Cs3K2AuSb2 (R-3m, rhombohedral), biaxially strained by +2.4% in the (0001) plane / DFT (PBEsol) / ΔE vs. the undeformed cell 5.516 meV atom⁻¹ / average of the two in-plane principal stresses (tension taken as positive) 0.880 GPa
BaSrMo2O8 (I-4m2, tetragonal) / DFT (PBEsol) / E_f -2.60 eV atom⁻¹
chalcopyrite silver aluminium sulfide, +2.4% biaxial strain in (110), no Poisson relaxation / DFT (PBEsol) (remark: without LO-TO splitting) / highest optical phonon frequency at Γ 406 cm⁻¹
Ti4InC2As (P-6m2) / DFT (r2SCAN) / average volume per atom 14.2 Å³/atom
tungsten dinitride (WN2) (Fd-3m, cubic), +3.6% biaxial strain in (001), no Poisson relaxation / GLLB-SC / calculated minimum vertical band gap 1.360 eV
CrAl4 (Im-3m, cubic) / DFT (PBEsol) (remark: without LO-TO splitting) / highest optical phonon frequency at Γ 423 cm⁻¹
AgCuO2 (C2/m, monoclinic) / RPA@r2SCAN (remark: doubtful: it includes the strain energy of another functional's geometry) / E_f -0.39 eV atom⁻¹
GdTi2Mn3 (P4/mmm, tetragonal) / MACE-MPA-0 (machine-learned potential) (remark: not the ground state) / bulk modulus K 71 GPa